| compound | space group | method | remark | formation energy referenced to the Pm-3m phases of Ca3GeO and Ca3SiO [meV atom⁻¹] |
|---|---|---|---|---|
| Ca6SiGeO2 | Fm-3m | BEEF-vdW | doubtful: the cell and its end members may not have kept one structure | 0.275 |